Calculated properties

- HfSiO4 in I41/amd, #141, Hf vacancy defect complexed with a Si-on-Hf antisite defect, in its lowest form at each charge: HSE06 (remark: the supercell may bias an open shell's anisotropy; not checked against measurements) ε(0/-1) − E_VBM at ΔV/V = -1.5% (hydrostatic) 1.266 eV, ε(0/-1) − E_VBM at ΔV/V = +1.5% (hydrostatic) 1.216 eV, (0/-1) charge transition level above the VBM at -2% biaxial strain in the (001) plane 1.290 eV, (0/-1) charge transition level above the VBM at +2% biaxial strain in the (001) plane 1.158 eV, (0/-1) charge transition level above the VBM at -1% strain under uniaxial stress along [100], most favorable defect orientation 1.259 eV, (0/-1) charge transition level above the VBM at +1% strain under uniaxial stress along [100], most favorable defect orientation 1.231 eV
- rutile SnO2 in P42/mnm, Hg on Sn's site, in its lowest form at each charge: HSE06 (remark: the supercell may bias an open shell's anisotropy; not checked against measurements) ε(+1/0) − E_VBM at ΔV/V = -1.5% (hydrostatic) 0.650 eV, ε(+1/0) − E_VBM at ΔV/V = +1.5% (hydrostatic) 0.519 eV, (+1/0) charge transition level above the VBM at -2% biaxial strain in the (001) plane 0.776 eV, (+1/0) charge transition level above the VBM at +2% biaxial strain in the (001) plane 0.439 eV, ε(+1/0) − E_VBM under [100] uniaxial stress at -1% strain 0.603 eV, ε(+1/0) − E_VBM under [100] uniaxial stress at +1% strain 0.566 eV
- monoclinic HfO2, O vacancy defect complexed with Sr substituting for Hf, in its lowest form at each charge: HSE06 (remark: the supercell may bias an open shell's anisotropy; not checked against measurements) ε(0/-1) − E_VBM at ΔV/V = -1.5% (hydrostatic) 4.367 eV, ε(0/-1) − E_VBM at ΔV/V = +1.5% (hydrostatic) 4.374 eV, (0/-1) charge transition level above the VBM at -2% biaxial strain in the (001) plane 4.476 eV, (0/-1) charge transition level above the VBM at +2% biaxial strain in the (001) plane 4.327 eV, ε(0/-1) − E_VBM under [100] uniaxial stress at -1% strain 4.401 eV, ε(0/-1) − E_VBM under [100] uniaxial stress at +1% strain 4.329 eV
- GaAs, Na substituting for Ga, in its lowest form at each charge: HSE06 ε(-1/-2) − E_VBM at ΔV/V = -1.5% (hydrostatic) 0.516 eV, ε(-1/-2) − E_VBM at ΔV/V = +1.5% (hydrostatic) 0.497 eV, charge transition level ε(-1/-2) relative to the VBM at -2% biaxial strain in the (001) plane, most favorable defect orientation 0.455 eV, charge transition level ε(-1/-2) relative to the VBM at +2% biaxial strain in the (001) plane, most favorable defect orientation 0.363 eV, (-1/-2) charge transition level above the VBM at -1% strain under uniaxial stress along [110], most favorable defect orientation 0.462 eV, (-1/-2) charge transition level above the VBM at +1% strain under uniaxial stress along [110], most favorable defect orientation 0.476 eV
- ZnO, Na substituting for Zn complexed with Li substituting for Zn, in its lowest form at each charge: HSE06 (remark: the pair may not be bound; its two charges lie on unlike sites or axes; not checked against measurements) ε(-1/-2) − E_VBM at ΔV/V = -1.5% (hydrostatic) 1.075 eV, ε(-1/-2) − E_VBM at ΔV/V = +1.5% (hydrostatic) 1.110 eV, (-1/-2) charge transition level above the VBM at -2% biaxial strain in the (001) plane 1.094 eV, (-1/-2) charge transition level above the VBM at +2% biaxial strain in the (001) plane 1.092 eV, (-1/-2) charge transition level above the VBM at -1% strain under uniaxial stress along [100], most favorable defect orientation 1.086 eV, (-1/-2) charge transition level above the VBM at +1% strain under uniaxial stress along [100], most favorable defect orientation 1.083 eV
- diamond cubic Si in Fd-3m, Sb on Si's site next to Zn on Si's site, in its lowest form at each charge: HSE06 ε(0/-1) − E_VBM at ΔV/V = -1.5% (hydrostatic) 0.306 eV, ε(0/-1) − E_VBM at ΔV/V = +1.5% (hydrostatic) 0.319 eV, charge transition level ε(0/-1) relative to the VBM at -2% biaxial strain in the (001) plane, most favorable defect orientation 0.287 eV, charge transition level ε(0/-1) relative to the VBM at +2% biaxial strain in the (001) plane, most favorable defect orientation 0.217 eV, (0/-1) charge transition level above the VBM at -1% strain under uniaxial stress along [110], most favorable defect orientation 0.283 eV, (0/-1) charge transition level above the VBM at +1% strain under uniaxial stress along [110], most favorable defect orientation 0.303 eV
- 4H-SiC in P63mc, Cl on C's site next to Mg on Si's site, in its lowest form at each charge: HSE06 (remark: its two charges lie on unlike sites or axes; not checked against measurements) ε(+1/0) − E_VBM at ΔV/V = -1.5% (hydrostatic) 2.432 eV, ε(+1/0) − E_VBM at ΔV/V = +1.5% (hydrostatic) 2.372 eV, (+1/0) charge transition level above the VBM at -2% biaxial strain in the (001) plane 2.401 eV, (+1/0) charge transition level above the VBM at +2% biaxial strain in the (001) plane 2.202 eV, (+1/0) charge transition level above the VBM at -1% strain under uniaxial stress along [100], most favorable defect orientation 2.345 eV, (+1/0) charge transition level above the VBM at +1% strain under uniaxial stress along [100], most favorable defect orientation 2.340 eV
- Ge, F interstitial complexed with the vacancy, in its lowest form at each charge: HSE06 ε(+1/0) − E_VBM at ΔV/V = -1.5% (hydrostatic) 0.101 eV, ε(+1/0) − E_VBM at ΔV/V = +1.5% (hydrostatic) 0.127 eV, (+1/0) charge transition level above the VBM at -1% strain under uniaxial stress along [110], most favorable defect orientation 0.007 eV, (+1/0) charge transition level above the VBM at +1% strain under uniaxial stress along [110], most favorable defect orientation 0.078 eV
- α-Al2O3 in R-3c, Hf on Al's site next to La on Al's site, in its lowest form at each charge: HSE06 (remark: the supercell may bias an open shell's anisotropy; not checked against measurements) ε(+1/0) − E_VBM at ΔV/V = -1.5% (hydrostatic) 6.701 eV, ε(+1/0) − E_VBM at ΔV/V = +1.5% (hydrostatic) 6.612 eV, (+1/0) charge transition level above the VBM at -2% biaxial strain in the (001) plane 6.790 eV, (+1/0) charge transition level above the VBM at +2% biaxial strain in the (001) plane 6.286 eV, (+1/0) charge transition level above the VBM at -1% strain under uniaxial stress along [100], most favorable defect orientation 6.679 eV, (+1/0) charge transition level above the VBM at +1% strain under uniaxial stress along [100], most favorable defect orientation 6.591 eV
- AlN, N vacancy defect complexed with Hf substituting for Al, in its lowest form at each charge: HSE06 (remark: not checked against measurements) ε(0/-1) − E_VBM at ΔV/V = -1.5% (hydrostatic) 4.300 eV, ε(0/-1) − E_VBM at ΔV/V = +1.5% (hydrostatic) 4.251 eV, (0/-1) charge transition level above the VBM at -2% biaxial strain in the (001) plane 4.407 eV, (0/-1) charge transition level above the VBM at +2% biaxial strain in the (001) plane 4.056 eV, (0/-1) charge transition level above the VBM at -1% strain under uniaxial stress along [100], most favorable defect orientation 4.308 eV, (0/-1) charge transition level above the VBM at +1% strain under uniaxial stress along [100], most favorable defect orientation 4.240 eV
- zircon-type ZrSiO4, P substituting for Si complexed with N substituting for O, in its lowest form at each charge: HSE06 (remark: the supercell may bias an open shell's anisotropy; not checked against measurements) ε(+1/0) − E_VBM at ΔV/V = -1.5% (hydrostatic) 1.666 eV, ε(+1/0) − E_VBM at ΔV/V = +1.5% (hydrostatic) 1.707 eV, (+1/0) charge transition level above the VBM at -2% biaxial strain in the (001) plane 1.649 eV, (+1/0) charge transition level above the VBM at +2% biaxial strain in the (001) plane 1.697 eV, (+1/0) charge transition level above the VBM at -1% strain under uniaxial stress along [100], most favorable defect orientation 1.689 eV, (+1/0) charge transition level above the VBM at +1% strain under uniaxial stress along [100], most favorable defect orientation 1.701 eV
- wurtzite GaN in P63mc, Mn on Ga's site next to Zn on Ga's site, in its lowest form at each charge: HSE06 (remark: not checked against measurements) ε(+1/0) − E_VBM at ΔV/V = -1.5% (hydrostatic) 0.919 eV, ε(+1/0) − E_VBM at ΔV/V = +1.5% (hydrostatic) 0.886 eV, (+1/0) charge transition level above the VBM at -2% biaxial strain in the (001) plane 0.948 eV, (+1/0) charge transition level above the VBM at +2% biaxial strain in the (001) plane 0.725 eV, (+1/0) charge transition level above the VBM at -1% strain under uniaxial stress along [100], most favorable defect orientation 0.843 eV, (+1/0) charge transition level above the VBM at +1% strain under uniaxial stress along [100], most favorable defect orientation 0.823 eV
- GaP, Ni substituting for Ga, in its lowest form at each charge: HSE06 (remark: not checked against measurements) ε(-1/-2) − E_VBM at ΔV/V = -1.5% (hydrostatic) 1.630 eV, ε(-1/-2) − E_VBM at ΔV/V = +1.5% (hydrostatic) 1.651 eV, charge transition level ε(-1/-2) relative to the VBM at -2% biaxial strain in the (001) plane, most favorable defect orientation 1.560 eV, charge transition level ε(-1/-2) relative to the VBM at +2% biaxial strain in the (001) plane, most favorable defect orientation 1.522 eV, (-1/-2) charge transition level above the VBM at -1% strain under uniaxial stress along [110], most favorable defect orientation 1.578 eV, (-1/-2) charge transition level above the VBM at +1% strain under uniaxial stress along [110], most favorable defect orientation 1.634 eV
- GaSb, Cr substituting for Ga, in its lowest form at each charge: HSE06 (remark: not checked against measurements) ε(0/-1) − E_VBM at ΔV/V = -1.5% (hydrostatic) 0.199 eV, ε(0/-1) − E_VBM at ΔV/V = +1.5% (hydrostatic) 0.187 eV, charge transition level ε(0/-1) relative to the VBM at -2% biaxial strain in the (001) plane, most favorable defect orientation 0.187 eV, (0/-1) charge transition level above the VBM at -1% strain under uniaxial stress along [110], most favorable defect orientation 0.135 eV, (0/-1) charge transition level above the VBM at +1% strain under uniaxial stress along [110], most favorable defect orientation 0.178 eV
- monoclinic ZrO2 in P21/c, #14, Sr substituting for Zr complexed with C substituting for O, in its lowest form at each charge: HSE06 (remark: the supercell may bias an open shell's anisotropy; its two charges lie on unlike sites or axes; not checked against measurements) ε(0/-1) − E_VBM at ΔV/V = -1.5% (hydrostatic) 3.417 eV, ε(0/-1) − E_VBM at ΔV/V = +1.5% (hydrostatic) 3.328 eV, (0/-1) charge transition level above the VBM at -2% biaxial strain in the (001) plane 3.879 eV, ε(0/-1) − E_VBM under [100] uniaxial stress at -1% strain 3.465 eV, ε(0/-1) − E_VBM under [100] uniaxial stress at +1% strain 3.225 eV
- β-Si3N4 in P63/m, #176, C substituting for Si complexed with Al substituting for Si, in its lowest form at each charge: HSE06 (remark: the pair may not be bound; the supercell may bias an open shell's anisotropy; its two charges lie on unlike sites or axes; not checked against measurements) ε(-1/-2) − E_VBM at ΔV/V = -1.5% (hydrostatic) 4.814 eV, ε(-1/-2) − E_VBM at ΔV/V = +1.5% (hydrostatic) 4.438 eV, (-1/-2) charge transition level above the VBM at -2% biaxial strain in the (001) plane 4.708 eV, (-1/-2) charge transition level above the VBM at +2% biaxial strain in the (001) plane 4.517 eV, (-1/-2) charge transition level above the VBM at -1% strain under uniaxial stress along [100], most favorable defect orientation 4.618 eV, (-1/-2) charge transition level above the VBM at +1% strain under uniaxial stress along [100], most favorable defect orientation 4.585 eV
- diamond (C), substitutional Be atom complexed with a substitutional B atom, in its lowest form at each charge: HSE06 (remark: the pair may not be bound) ε(-1/-2) − E_VBM at ΔV/V = -1.5% (hydrostatic) 3.473 eV, ε(-1/-2) − E_VBM at ΔV/V = +1.5% (hydrostatic) 3.468 eV, charge transition level ε(-1/-2) relative to the VBM at -2% biaxial strain in the (001) plane, most favorable defect orientation 3.368 eV, charge transition level ε(-1/-2) relative to the VBM at +2% biaxial strain in the (001) plane, most favorable defect orientation 3.236 eV, (-1/-2) charge transition level above the VBM at -1% strain under uniaxial stress along [110], most favorable defect orientation 3.455 eV, (-1/-2) charge transition level above the VBM at +1% strain under uniaxial stress along [110], most favorable defect orientation 3.430 eV
- rhombohedral LaAlO3, Sr substituting for La, in its lowest form at each charge: HSE06 (remark: rough, as the host's stress is far from linear; the supercell may bias an open shell's anisotropy; not checked against measurements) ε(+1/0) − E_VBM at ΔV/V = -1.5% (hydrostatic) 0.087 eV, ε(+1/0) − E_VBM at ΔV/V = +1.5% (hydrostatic) 0.115 eV, (+1/0) charge transition level above the VBM at +2% biaxial strain in the (001) plane 0.120 eV, (+1/0) charge transition level above the VBM at -1% strain under uniaxial stress along [100], most favorable defect orientation 0.051 eV, (+1/0) charge transition level above the VBM at +1% strain under uniaxial stress along [100], most favorable defect orientation 0.064 eV
- cubic Y2O3, Si substituting for Y complexed with Hf substituting for Y, in its lowest form at each charge: HSE06 (remark: the supercell may bias an open shell's anisotropy; its two charges lie on unlike sites or axes; not checked against measurements) ε(0/-1) − E_VBM at ΔV/V = -1.5% (hydrostatic) 5.230 eV, ε(0/-1) − E_VBM at ΔV/V = +1.5% (hydrostatic) 4.984 eV, charge transition level ε(0/-1) relative to the VBM at -2% biaxial strain in the (001) plane, most favorable defect orientation 5.178 eV, charge transition level ε(0/-1) relative to the VBM at +2% biaxial strain in the (001) plane, most favorable defect orientation 4.868 eV, (0/-1) charge transition level above the VBM at -1% strain under uniaxial stress along [110], most favorable defect orientation 5.133 eV, (0/-1) charge transition level above the VBM at +1% strain under uniaxial stress along [110], most favorable defect orientation 5.100 eV
- HfZrO4 in Pc, #7, Sc substituting for Hf complexed with La substituting for Zr, an ordered alloy, in its lowest form at each charge: HSE06 (remark: the pair may not be bound; its two charges lie on unlike sites or axes; not checked against measurements) ε(0/-2) − E_VBM at ΔV/V = -1.5% (hydrostatic) 1.307 eV, ε(0/-2) − E_VBM at ΔV/V = +1.5% (hydrostatic) 1.275 eV, (0/-2) charge transition level above the VBM at -2% biaxial strain in the (001) plane 1.341 eV, (0/-2) charge transition level above the VBM at +2% biaxial strain in the (001) plane 1.239 eV, ε(0/-2) − E_VBM under [100] uniaxial stress at -1% strain 1.264 eV, ε(0/-2) − E_VBM under [100] uniaxial stress at +1% strain 1.312 eV
- low quartz (SiO2), Mg substituting for Si complexed with Mg substituting for Si, in its lowest form at each charge: HSE06 (remark: the supercell may bias an open shell's anisotropy; depends on the cell's size; not checked against measurements) ε(0/-1) − E_VBM at ΔV/V = -1.5% (hydrostatic) 2.980 eV, ε(0/-1) − E_VBM at ΔV/V = +1.5% (hydrostatic) 2.886 eV, (0/-1) charge transition level above the VBM at -1% strain under uniaxial stress along [100], most favorable defect orientation 3.044 eV, (0/-1) charge transition level above the VBM at +1% strain under uniaxial stress along [100], most favorable defect orientation 2.924 eV
- wurtzite BeO, Be vacancy defect complexed with a Be vacancy defect, in its lowest form at each charge: HSE06 (remark: the spin is unsure; not checked against measurements) ε(-1/-2) − E_VBM at ΔV/V = -1.5% (hydrostatic) 2.480 eV, ε(-1/-2) − E_VBM at ΔV/V = +1.5% (hydrostatic) 2.407 eV, (-1/-2) charge transition level above the VBM at -2% biaxial strain in the (001) plane 2.420 eV, (-1/-2) charge transition level above the VBM at +2% biaxial strain in the (001) plane 2.345 eV, (-1/-2) charge transition level above the VBM at -1% strain under uniaxial stress along [100], most favorable defect orientation 2.443 eV, (-1/-2) charge transition level above the VBM at +1% strain under uniaxial stress along [100], most favorable defect orientation 2.419 eV
- rutile GeO2 in P42/mnm, #136, Si substituting for Ge complexed with As substituting for Ge, in its lowest form at each charge: HSE06 (remark: its two charges lie on unlike sites or axes; not checked against measurements) ε(+1/-1) − E_VBM at ΔV/V = -1.5% (hydrostatic) 3.691 eV, ε(+1/-1) − E_VBM at ΔV/V = +1.5% (hydrostatic) 3.437 eV, (+1/-1) charge transition level above the VBM at -2% biaxial strain in the (001) plane 3.742 eV, (+1/-1) charge transition level above the VBM at +2% biaxial strain in the (001) plane 3.456 eV, ε(+1/-1) − E_VBM under [100] uniaxial stress at -1% strain 3.587 eV, ε(+1/-1) − E_VBM under [100] uniaxial stress at +1% strain 3.547 eV
- zinc-blende ZnS, Ag substituting for Zn, in its lowest form at each charge: HSE06 (remark: a charge isn't stable at this strain; not checked against measurements) ε(+1/0) − E_VBM at ΔV/V = -1.5% (hydrostatic) -0.002 eV, charge transition level ε(+1/0) relative to the VBM at -2% biaxial strain in the (001) plane, most favorable defect orientation -0.006 eV, charge transition level ε(+1/0) relative to the VBM at +2% biaxial strain in the (001) plane, most favorable defect orientation -0.115 eV, (+1/0) charge transition level above the VBM at -1% strain under uniaxial stress along [110], most favorable defect orientation -0.054 eV, (+1/0) charge transition level above the VBM at +1% strain under uniaxial stress along [110], most favorable defect orientation -0.002 eV
- CuAu-type InGaAs2, In vacancy defect complexed with S substituting for As, an ordered alloy, in its lowest form at each charge: HSE06 (remark: not checked against measurements) ε(-1/-2) − E_VBM at ΔV/V = -1.5% (hydrostatic) 0.478 eV, ε(-1/-2) − E_VBM at ΔV/V = +1.5% (hydrostatic) 0.469 eV, (-1/-2) charge transition level above the VBM at -2% biaxial strain in the (001) plane 0.508 eV, (-1/-2) charge transition level above the VBM at +2% biaxial strain in the (001) plane 0.425 eV, ε(-1/-2) − E_VBM for the lowest-energy orientation under uniaxial stress along tetragonal [100] at -1% strain 0.485 eV, ε(-1/-2) − E_VBM for the lowest-energy orientation under uniaxial stress along tetragonal [100] at +1% strain 0.472 eV
- BN in F-43m, #216, S substituting for N complexed with C substituting for B, in its lowest form at each charge: HSE06 (remark: the pair may not be bound; not checked against measurements) ε(+2/+1) − E_VBM at ΔV/V = -1.5% (hydrostatic) 4.088 eV, ε(+2/+1) − E_VBM at ΔV/V = +1.5% (hydrostatic) 4.017 eV, charge transition level ε(+2/+1) relative to the VBM at -2% biaxial strain in the (001) plane, most favorable defect orientation 4.002 eV, charge transition level ε(+2/+1) relative to the VBM at +2% biaxial strain in the (001) plane, most favorable defect orientation 3.779 eV, (+2/+1) charge transition level above the VBM at -1% strain under uniaxial stress along [110], most favorable defect orientation 3.977 eV, (+2/+1) charge transition level above the VBM at +1% strain under uniaxial stress along [110], most favorable defect orientation 3.940 eV